First-principles data

r2SCAN predicts that a neutral O monovacancy in ordered Hf0.5Zr0.5O2 in P-4m2, no. 115 (site 2g at 0 0.5 0.7, O-rich) has a formation energy E_f of 6.21 eV. r2SCAN+rVV10 with HSE06 band edges predicts that an Y interstitial in LaYTe3 in Cmcm, no. 63 (in the growth that favours it most) (remark: further charges may be stable) has a defect formation energy at the valence band maximum (q = +3) of 0.15 eV, a defect formation energy at the valence band maximum (q = +2) of 0.52 eV, a defect formation energy at the valence band maximum (q = +1) of 1.00 eV and a defect formation energy at the valence band maximum (q = 0) of 1.55 eV. r2SCAN with HSE06 band edges gives an Er-for-Li substitution in K2LiGaF6 in Fm-3m, no. 225 (in the growth that favours it most) a defect formation enthalpy with the Fermi energy at midgap of 0.39 eV. HSE06 gives a F–vacancy defect pair (F_O–V_Sn) in rutile SnO2 (remark: F_O–v_Sn(+2) can rearrange into a lower defect; the host may rearrange around F_O–v_Sn(+2); a lower state of F_O–v_Sn(+2) may be missing; the host may rearrange around F_O–v_Sn(+1); F_O–v_Sn can rearrange into a lower defect) a charge-state transition level (2+/+) referenced to the VBM of 0.99 eV and a charge-state transition level (2+/+) under the CBM of 1.85 eV. r2SCAN with HSE06 band edges gives a Co-for-Ga substitution in ordered Ga0.75Al0.25N in Pm, no. 6 (site 1b at 0.0 0.5 0.5) a photoluminescence linewidth at room temperature for recombination of a valence-band hole with the defect in charge state -1 of 0.44 eV. HSE06 gives an In monovacancy in ordered In0.5Al0.5N in Pmc21, no. 26 a charge-state transition level (0/−) referenced to the VBM of 1.37 eV, a charge-state transition level (0/−) under the CBM of 1.14 eV, a charge-state transition level (−/2−) referenced to the VBM of 1.83 eV, a charge-state transition level (−/2−) under the CBM of 0.68 eV, a charge-state transition level (2−/3−) referenced to the VBM of 2.35 eV and a charge-state transition level (2−/3−) under the CBM of 0.15 eV. r2SCAN with HSE06 band edges predicts that a N-for-O substitution in Ga2O3 in Pbcn, no. 60 (site 8d at 0.15 0.39 0.4) (remark: further charges may be stable) has a charge-state transition level (0/−) referenced to the VBM of 2.32 eV and a charge-state transition level (0/−) under the CBM of 1.98 eV. When Ga2O3 (β, C2/m) is measured, the defect level above the valence band is 0.165 eV (film, for N, acceptor). r2SCAN predicts that a neutral Sc monovacancy in Sc3NiSi3 in C2/m, no. 12 (site 4i at 0.24 0 0.23, Sc-rich) has a formation energy E_f of 3.41 eV. r2SCAN with HSE06 band edges gives Y vacancy in YMgInS4 in Imma (in the growth that favours it most) (remark: further charges may be stable) a defect formation energy at the valence band maximum (q = +3) of 0.90 eV, a defect formation energy at the valence band maximum (q = +2) of 1.39 eV, a defect formation energy at the valence band maximum (q = +1) of 1.62 eV, a defect formation energy at the valence band maximum (q = 0) of 3.02 eV, a defect formation energy at the valence band maximum (q = -1) of 3.80 eV and a defect formation energy at the valence band maximum (q = -3) of 7.33 eV. HSE06 predicts that a Ba-for-In substitution in bixbyite In2O3 (site 8a at 0 0 0) (remark: further charges may be stable) has a zero-phonon line energy E_ZPL for capture of an electron by the defect with charge 0 of 1.82 eV, a reorganization energy for electron capture by the q = 0 defect of 1.06 eV, a ⟨ħω⟩ (e⁻ capture, initial q = 0) of 53 meV, a lower bound on the HR factor for electron capture at charge 0 of 20.0, a classical NMP barrier (e⁻ capture, initial charge state 0) of 0.14 eV and a free-to-bound emission peak (radiative electron capture, initial q = 0) of 0.76 eV. r2SCAN+rVV10 predicts that ordered Mg0.75Zn0.25Se(1 1 0) surface in P-43m, no. 215 (outermost layer Mg2Se2, subsurface MgZnSe2, from the bulk band edges) has an electron affinity of 3.52 eV. r2SCAN+U predicts that V5W3O20 in P1 has a mean atomic volume of 12.7 Å^3/atom. r2SCAN with HSE06 band edges gives interstitial Ba in BaSi4O9 in P321 (remark: further charges may be stable) a photoluminescence linewidth at room temperature for recombination of a valence-band hole with the defect in charge state +1 of 0.45 eV. HSE06 predicts that P2S3 in Pmn21 has a calculated single-layer band gap of 3.45 eV. r2SCAN with HSE06 band edges gives a Sr monovacancy in SrSiN2 in P21/c, no. 14 a zero-phonon line energy E_ZPL for capture of an electron by the defect with charge -1 of 3.33 eV, a reorganization energy for electron capture by the q = -1 defect of 0.62 eV, a ⟨ħω⟩ (e⁻ capture, initial q = -1) of 78 meV, a lower bound on the HR factor for electron capture at charge -1 of 7.9, a classical NMP barrier (e⁻ capture, initial charge state -1) of 2.99 eV and a free-to-bound emission peak (radiative electron capture, initial q = -1) of 2.71 eV. r2SCAN predicts that Hf2CuAu(1 0 1) surface in P4mm, no. 99 (outermost layer Hf, subsurface Hf and Au) has an E_vac − EF of 3.66 eV. r2SCAN with HSE06 band edges predicts that a Ca-for-Cs substitution in CsNO2 in P3121, no. 152 (in equilibrium with the phases into which the crystal would decompose) has a defect formation energy at the valence band maximum (q = +1) of 0.27 eV, a defect formation energy at the valence band maximum (q = 0) of 3.25 eV and a defect formation energy at the valence band maximum (q = -1) of 7.31 eV. r2SCAN predicts that Ba2ScO4(1 0 1) surface in I4/mmm, no. 139 (outermost layer ScO, subsurface O and, on the other side, outermost layer O, subsurface Ba) has an average surface energy of 0.85 J/m² and a mean tensile surface stress averaged over in-plane directions of 0.5 N/m. HSE06 predicts that a F-for-Se substitution in AgCuCdGeSe4 in I-4, no. 82 has a charge-state transition level (+/0) referenced to the VBM of 0.81 eV and a charge-state transition level (+/0) under the CBM of 0.00 eV. r2SCAN+rVV10 gives Ca2SeCl2 in R-3m, no. 166 a mean atomic volume of 26.9 Å^3/atom. HSE06 gives the (112) surface of LiCaUF8 in I-4 (ending in F over F and F, from the bulk band edges) an ionization energy of 9.00 eV. HSE06 predicts that an In-on-Sb antisite in InSb2S4Cl in C2/m, no. 12 (site 4i at 0.45 0 0.22) (remark: further charges may be stable) has a charge-state transition level (0/2−) referenced to the VBM of 1.59 eV and a charge-state transition level (0/2−) under the CBM of 0.61 eV. r2SCAN predicts that 2H delafossite CuInO2(10-11) surface (outermost layer a half-occupied layer of In, subsurface O, from the bulk band edges) has an electron affinity of 4.21 eV. r2SCAN with HSE06 band edges predicts that a Sn-on-Na antisite in NASICON-type NaSn2(PO4)3 in R-3c, no. 167 (remark: further charges may be stable) has a zero-phonon line energy E_ZPL for capture of an electron by the defect with charge +2 of 4.63 eV, a reorganization energy for electron capture by the q = +2 defect of 1.26 eV, a ⟨ħω⟩ (e⁻ capture, initial q = +2) of 72 meV, a lower bound on the HR factor for electron capture at charge +2 of 17.6, a classical NMP barrier (e⁻ capture, initial charge state +2) of 2.24 eV and a free-to-bound emission peak (radiative electron capture, initial q = +2) of 3.37 eV. r2SCAN predicts that AgZn2GaS4(1 0 1) surface in I-42m, no. 121 (outermost layer a half-occupied layer of Ag, subsurface S) has a surface formation energy of 0.57 J/m². r2SCAN gives the (101) surface of CeRu2Si2 in I4/mmm (ending in Si over Ru) an E_vac − EF of 4.69 eV. HSE06 gives a Ga–Si defect pair (Ga_Si–Si_C) in 4H-SiC (remark: Ga_Si–Si_C can rearrange into a lower defect) a charge-state transition level (0/−) referenced to the VBM of 1.42 eV and a charge-state transition level (0/−) under the CBM of 1.72 eV. DD-RSH-CAM gives a C-for-O substitution in SbP5O14 in Pnma, no. 62 (site 8d at 0.12 0.5 0.68) a charge-state transition level (2+/+) referenced to the VBM of 2.37 eV, a charge-state transition level (2+/+) under the CBM of 5.92 eV, a charge-state transition level (−/2−) referenced to the VBM of 4.40 eV and a charge-state transition level (−/2−) under the CBM of 3.90 eV. HSE06 predicts that a Cl-for-O substitution in alpha-MgSO4 (site 8g at 0.23 0.46 0.25) has a charge-state transition level (+/−) referenced to the VBM of 3.89 eV and a charge-state transition level (+/−) under the CBM of 3.90 eV. r2SCAN predicts that BaGe7P12(02-21) surface in R-3, no. 148 (outermost layer P, subsurface P, from the bulk band edges) has an ionization energy of 5.10 eV. r2SCAN with HSE06 band edges gives a Dy-for-Zr substitution in ferroelectric orthorhombic ZrO2 a zero-phonon line energy E_ZPL for capture of an electron by the defect with charge 0 of 4.76 eV, a reorganization energy for electron capture by the q = 0 defect of 1.08 eV, a ⟨ħω⟩ (e⁻ capture, initial q = 0) of 55 meV, a lower bound on the HR factor for electron capture at charge 0 of 19.7, a classical NMP barrier (e⁻ capture, initial charge state 0) of 3.16 eV and a free-to-bound emission peak (radiative electron capture, initial q = 0) of 3.69 eV. r2SCAN+rVV10 predicts that In2Te2Se(0 0 1) surface in Cc, no. 9 (outermost layer a half-occupied layer of In, subsurface Se, 2 Te and 2 In and, on the other side, outermost layer a half-occupied layer of In, subsurface 2 Te, Se and 2 In) has an average surface energy of 0.67 J/m² and a mean tensile surface stress averaged over in-plane directions of 0.4 N/m.